DFT results

TiO2, C migration by the interstitial mechanism, rutile, charge +4 by DFT-HSE06 (remark: this method missed its lab check) => migration barrier along [0 0 1] 0.85 eV
HfO2, Ag migration by the interstitial mechanism, polar orthorhombic, charge 0, unpaired electrons: 1 by RPA+ on r²SCAN's orbitals (remark: The program warned of lost_moment; this method missed its lab check) => migration barrier along [0 0 1] 1.29 eV
bulk 2H-tungsten diselenide (P6₃/mmc), Brᵢ diffusion, q=+1 by DFT-r2SCAN => migration energy in the (0 0 1) plane 0.26 eV
CdTe (F-43m), In migration by the vacancy mechanism, zinc-blende, on Cd's site, paired with a vacancy of Cd, charge -1 by DFT-HSE06 => ΔEm for 3D migration 1.39 eV, maximum saddle-point energy of jumps in which the solute moves 1.39 eV
zinc-blende ZnTe (F4̄3m), vacancy-mediated Cu diffusion on the Zn sublattice, q=-3 by DFT-r2SCAN (remark: The guest and the vacancy have formal charges of one sign, so they may repel, and be kept together only by the definition) => ΔEm for 3D migration 1.22 eV, maximum saddle-point energy of jumps in which the solute moves 1.07 eV
rhombohedral lithium tantalate (R3c), Tiᵢ diffusion, q=+4 by DFT-HSE06 => ΔEm for 3D migration 3.40 eV
rock-salt tantalum carbide (Fm3̄m), vacancy-mediated Au diffusion on the Ta sublattice by DFT-r2SCAN => ΔEm for 3D migration 4.24 eV
SiC, K migration by the interstitial mechanism, 4H, charge +1 by CCSD(T) embedded in RPA+ (remark: r2SCAN's barrier changed by -0.42 eV from the smaller supercell to the larger, so it may not be converged in the cell's size; At the highest saddle the closed shell isn't the lowest electronic state; r2SCAN's value in the smaller cell, where this and the later corrections are taken, differs from the larger cell's by 0.43 eV; The region's orbitals weren't clearly set apart from the rest in both structures, so the two regions may not be alike; this method missed its lab check) => diffusion barrier in the (0 0 1) plane 2.01 eV